Computed values

Q: What does r²SCAN+rVV10//rev-vdW-DF2 give for the elementary step HCl* → Cl* + H* on the Si-terminated NiSi₂(111) surface bearing 9.5 pre-adsorbed Cl per nm² (slab cell with a surface area of 1.15 nm²) (remark: not checked against measurements; the surface itself rearranges)?
A: The reaction energy (each species adsorbed separately) is -0.17 eV.

Q: What does LAK on r²SCAN geometries give for an O atom (bonded to 1 In and 2 Zn; 2.73 Å from the defect) at an O vacancy holding one H (charge -1; as H on metal; the missing O was bonded to 2 In, 1 Ga and 1 Zn; nearest metals Ga at 2.1 Å, In at 2.2 Å, Zn at 2.2 Å, In at 2.4 Å and Zn at 3.2 Å) in amorphous 1:3:2 indium-gallium-zinc oxide (remark: such values missed their lab check; a learned potential made the glass; it may ionize in a larger cell; metals trap two of the electrons, and in HSE06 such forms are almost never as stable as charge +1)?
A: The quadrupole coupling C_Q of ¹⁷O is 5.56 MHz.

Task: estimate the rev-vdW-DF2 with HSE06 band edges result for Gd on Cd's site in zinc-blende CdTe (space group F-43m) (with the pure elements as reservoirs) (remark: the guest's 4f shell is frozen; not checked against measurements).
Answer: formation energy with Fermi level in mid gap -1.48 eV and most stable charge with Fermi level in mid gap 1 e

Task: estimate the r²SCAN + harmonic transition-state theory result for N hopping between interstitial positions in Au (space group Fm3̄m, cubic) (NH₃/H₂ atmosphere at 1 bar per gas, treated as a dilute solid solution with no compound precipitation) (remark: this method missed its lab check on diffusivities).
Answer: log10 of the permeability in atoms/(m s) (100 °C) -46.1, log10 of the permeability in atoms/(m s) (400 °C) -14.8 and log10 of the permeability in atoms/(m s) (800 °C) -0.1

Q: What does harmonic transition-state theory on optB88-vdW//rev-vdW-DF2 give for CH₃CH₂OH* → CH₂CH₂OH* + H* on Cp-precovered Ir(111) (1.9 Cp/nm²) (slab cell with a surface area of 1.61 nm²) (remark: the same calculation in rev-vdW-DF2 missed its lab check on clean surfaces' barriers; the layer has a lower arrangement that the search missed; any barrier to entering the layer is left out)?
A: The log10 of the reaction probability per collision from the gas (300 °C, if the layer doesn't block it) is -5.7.

Task: estimate the harmonic transition-state theory on RPBE//rev-vdW-DF2 result for the reaction AlH3(N(CH3)3)* → AlH2(N(CH3)3)* + H* on Al/Ir-terminated IrAl(110) precovered with 2.9 PF3 per nm² (1.02 nm² cell) (remark: may be too fast, as any rise to the separated fragments isn't counted).
Answer: log10 of the reaction probability per collision from the gas (300 °C, if the layer doesn't block it) 0.0

Task: estimate the DFT-HSE06 result for a Si dangling bond (backed by one Ge, one O and one Si) with Sb in place of the Si near the interface of SiO2 on Si0.5Ge0.5(001) strained to Si (distance from interface 2 into the Si₀.₅Ge₀.₅: 0.7 Å) (remark: one site in one model; not checked against measurements).
Answer: passivation reaction energy (negative if exothermic) exchanging atoms with rhombohedral Sb and Si (Fermi level at mid-gap of Si0.5Ge0.5) 0.31 eV

Q: What does PBEsol on rescaled r²SCAN geometries give for a substrate-free layer, 0.99 nm thick, parallel to the (010) plane of Si2 Zr1 (space group Cmcm, orthorhombic) (slab of 6 atomic layers cleaved to leave Si 2.14 Å above the underlying Zr plane on each face) (remark: this method missed its lab check on elements' work functions)?
A: The work function is 5.31 eV.